DFT (PBEsol) run on Ra₂AcNbO₆ (C2/m) finished: total magnetic moment per atom = 0.00 Bohr magnetons per atom
r2SCAN+U run on Mn₂FeCl₆ (C2/m) finished: maximum spin polarization of the current over all directions = 0.0 %, largest altermagnetic band splitting = 0.00 eV, average altermagnetic spin splitting = 0.000 eV